tetragonal CrBa2S2Br2 (I4/mmm), transition: Néel by PBE force theorem, mean field → Néel temperature in the mean-field approximation (force theorem) 414 K